Simulation summary

B3LYP-D4/C-PCM with 12 explicit outer waters gives Cu(SO$_4$)$_2$(H$_2$O)$_4$²⁻ (aq) (octahedral, doublet, ligand bound by 2 sulfuryl O; ligand, in any protonation state: sulfate) a mean bond length from Cu to the ligand's sulfuryl O of 1.997 Å, a mean bond length ⟨Cu–O$_w$⟩ of 2.240 Å, a number of hydrogen bonds accepted from the solute by outer-shell water molecules of 4 and a count of accepted hydrogen bonds from outer-sphere water of 10. B3LYP-D4/C-PCM with 12 explicit outer waters predicts that the [Cu(HSO$_4$)(H$_2$O)$_5$]⁺ cation in water (octahedral, doublet, ligand bound by 1 sulfuryl O, protonated at sulfuryl O; ligand, in any protonation state: sulfate) has a mean bond length from Cu to the ligand's sulfuryl O of 2.032 Å, a mean bond length ⟨Cu–O$_w$⟩ of 2.177 Å, a number of hydrogen bonds accepted from the solute by outer-shell water molecules of 9 and a count of accepted hydrogen bonds from outer-sphere water of 4. B3LYP-D4/C-PCM with 12 explicit outer waters predicts that the aqueous [Cu(SO$_4$)(OH)(H$_2$O)$_4$]⁻ ion (octahedral, doublet, ligand bound by 1 sulfuryl O; ligand, in any protonation state: sulfate) has a mean bond length from Cu to the ligand's sulfuryl O of 2.016 Å, a ⟨r(Cu–O$_{OH}$)⟩ of 1.936 Å, a mean bond length ⟨Cu–O$_w$⟩ of 2.287 Å, a number of hydrogen bonds accepted from the solute by outer-shell water molecules of 7 and a count of accepted hydrogen bonds from outer-sphere water of 10.